Simulation summary

Crystal, Space group, Case, Method, Directionally averaged tensile surface stress [N/m]
CoY₃(001) surface, "Pnma, #62", Co termination above Y, r2SCAN, -0.3
NiHoB₄(111) surface, "I4/mmm, #139", 3 B termination above 4 B, r2SCAN, 1.4
Cu₅Mg₁₃Y₅(010) surface, "Cmcm, #63", 2 Mg termination above 2 Mg and 2 Mg, r2SCAN, 0.0
GaBi₂O₅(001) surface, "C2/c, #15", Ga termination above O, r2SCAN, -0.4
indium arsenide (InAs), -, "(110) surface, InAs termination above InAs", r²SCAN+rVV10, 0.5
In₂AuNa(100) surface, "Cmcm, #63", In2AuNa termination above In2AuNa, r2SCAN, 0.3
La2NiRhZn4, Amm2, "(010) surface, ending in La2NiRhZn4 over La2NiRhZn4", r2SCAN, 1.2
Co2Ni, Cmcm, "(110) surface, ending in CoNi over 2 Co", r2SCAN, 1.8
B2 zirconium cobalt(111) surface, -, half a layer of Co termination above Zr, r2SCAN, 2.6
HfCr2, Fd-3m, "(111) surface, ending in half a plane of Cr over Hf", r2SCAN, -0.4
iridium ditelluride (IrTe₂), "C2/m, #12", "(100) surface, Te termination above Ir", r2SCAN, 1.3
BiSiTe₃(101̄7) surface, "R3̄, #148", "Te termination above Te (out of SiTe), Si (out of SiTe), BiTe and Te", r²SCAN+rVV10, 0.2
Ir₂CaSr₃O₉(100) surface, "P2₁/c, #14", half a layer of Ca termination above O and Sr, r2SCAN, 0.9
manganese tetraboride (MnB₄), "Pnnm, #58", "(010) surface, B termination above B and Mn", r2SCAN, 5.4
InSc₂(101̄0) surface, "P6₃/mmc, #194", ScIn termination above 2 Sc, r2SCAN, 1.8
ditungsten carbide (W₂C), "Pnnm, #58", "(010) surface, W termination above C", r2SCAN, 2.3